crystal & case & theory & remark & result \\
\hline
amorphous HfO$_{2}$ surface with an OH density of 6.7 nm⁻² & reaction O-[C6H11]* + HfCl4 → O-HfCl3* + [C6H11]Cl at a full inhibitor layer of 3-hexyne (bound by hexyne + H* → C6H11*; 2.5 per nm²), 1.19 nm² cell, gas at 10 Pa & transition-state theory on rev-vdW-DF2//r2SCAN+rVV10 & not checked against measurements; from a constrained structure, not a true saddle; one patch of a glass that a learned potential made; the separated products may be too high; with estimated vibrations & log10(net TOF / s⁻¹) at 150 °C, without competing reactions -11.0; log10(net TOF / s⁻¹) at 250 °C, without competing reactions -8.9; log10(net TOF / s⁻¹) at 350 °C, without competing reactions -7.5 \\
amorphous Al$_{2}$O$_{3}$ surface with an OH density of 7.2 nm⁻² & reaction MoF6 → MoF5* + F* at a full inhibitor layer of ethanol (bound by EtOH + OH* → C2H5O* + H2O; 5.4 per nm²), less one molecule per cell,, 1.11 nm² cell, gas at 10 Pa & transition-state theory on optB88-vdW//r2SCAN+rVV10 & not checked against measurements; one patch of a glass that a learned potential made; other bonds change too; the product can fall back, so it assumes a further step that takes 1 s; the slab has a lower form; with estimated vibrations & log10(net TOF / s⁻¹) at 250 °C, without competing reactions -6.9; log10(net TOF / s⁻¹) at 400 °C, without competing reactions -6.0; log10(net TOF / s⁻¹) at 550 °C, without competing reactions -7.0 \\
clean Ru(0001) & reaction Ru(EtCp)2 → C14H17Ru* + H* (by C-H scission; Ru(EtCp)2 = bis(ethylcyclopentadienyl)ruthenium) at a full inhibitor layer of pivalic acid (bound by tBuCOOH → C5H9O2* + ½ H2; 3.8 per nm²), 1.57 nm² cell, gas at 10 Pa & transition-state theory on rev-vdW-DF2//r2SCAN+rVV10 & not checked against measurements; an unconfirmed saddle; assumes that the H is carried off; the inhibitors move aside, over an unknown barrier; with estimated vibrations & log10(net TOF / s⁻¹) at 150 °C, without competing reactions -7.3; log10(net TOF / s⁻¹) at 250 °C, without competing reactions -6.3; log10(net TOF / s⁻¹) at 350 °C, without competing reactions -5.5 \\
dried a-SiO$_{2}$ substrate with strained Si exposed at the surface and free OH at 1.4 groups/nm² & reaction PH2(tBu) → PH(tBu)* + H* (opening one of the surface's Si-O bonds; PH2(tBu) = (tert-butyl)phosphine), 1.45 nm² cell, gas at 10 Pa & transition-state theory on rev-vdW-DF2//r2SCAN+rVV10 & this method missed its lab check on sticking probabilities; one patch of a glass that a learned potential made; the product can fall back, so it assumes a further step that takes 1 s; the slab has a lower form; with estimated vibrations & log10(net TOF / s⁻¹) at 150 °C, without competing reactions -7.1; log10(net TOF / s⁻¹) at 250 °C, without competing reactions -8.2; log10(net TOF / s⁻¹) at 350 °C, without competing reactions -9.0; log10(net TOF / s⁻¹) at 450 °C, without competing reactions -9.5 \\
clean W(110) & reaction Hf(NMe2)4 → C8H23HfN4* + H* (by C-H scission; Hf(NMe2)4 = tetrakis(dimethylamido)hafnium) at a full inhibitor layer of butyl(dimethylamino)dimethylsilane (bound by SiMe2(nBu)(NMe2) → SiC8H20N* + ½ H2; 2.0 per nm²), less one molecule per cell,, 1.48 nm² cell, gas at 10 Pa & transition-state theory on optB88-vdW//r2SCAN+rVV10 & not checked against measurements; assumes that the H is carried off; other bonds change too; with estimated vibrations & log10(net TOF / s⁻¹) at 150 °C, without competing reactions -3.9; log10(net TOF / s⁻¹) at 250 °C, without competing reactions -4.4; log10(net TOF / s⁻¹) at 350 °C, without competing reactions -4.8 \\
amorphous Si3N4 with 4.3 NH2 and 4.3 NH per nm² & reaction NH2* + ethanedithiol → C2H5S2* + NH3 (ethanedithiol = 1,2-ethanedithiol), 1.16 nm² cell, gas at 10 Pa & transition-state theory on r2SCAN+rVV10 & this method missed its lab check on sticking probabilities; a higher saddle may lie on the way; its edge-sharing tetrahedra may be unusually reactive; one patch of a glass that a learned potential made; the saddle covers only part of the step; the slab has a lower form & log10(net TOF / s⁻¹) at 150 °C, without competing reactions -4.3; log10(net TOF / s⁻¹) at 250 °C, without competing reactions -3.8; log10(net TOF / s⁻¹) at 350 °C, without competing reactions -3.4; log10(net TOF / s⁻¹) at 450 °C, without competing reactions -3.1 \\
amorphous Ta$_{2}$O$_{5}$ surface with an OH density of 4.7 nm⁻² & reaction [C2H5O]* + MoO2Cl2 → Cl* + [C2H5O]MoO2Cl at a full inhibitor layer of ethanol (bound by EtOH + OH* → C2H5O* + H2O; 4.7 per nm²), less one molecule per cell,, 1.27 nm² cell, gas at 10 Pa & transition-state theory on rev-vdW-DF2//r2SCAN+rVV10 & not checked against measurements; in the adsorbed product the ligand only bridges to the surface; no saddle was found; one patch of a glass that a learned potential made; the products lie above the transition state; the slab has a lower form; with estimated vibrations & log10(net TOF / s⁻¹) at 250 °C, without competing reactions 3.8; log10(net TOF / s⁻¹) at 400 °C, without competing reactions 2.9; log10(net TOF / s⁻¹) at 550 °C, without competing reactions 2.2 \\
bare TiN(100) & reaction ZrCl4 → ZrCl3* + Cl* at a full inhibitor layer of butanethiol (bound by BuSH → C4H9S* + ½ H2; 5.6 per nm²), 1.78 nm² cell, gas at 10 Pa & transition-state theory on r2SCAN+rVV10 & not checked against measurements; from a constrained structure, not a true saddle; other bonds change too; the inhibitors move aside, over an unknown barrier; the reference layer relaxed to a lower form; the top may be a constrained point on the way into the layer; with estimated vibrations & log10(net TOF / s⁻¹) at 150 °C, without competing reactions -31.8; log10(net TOF / s⁻¹) at 250 °C, without competing reactions -25.7; log10(net TOF / s⁻¹) at 350 °C, without competing reactions -21.5 \\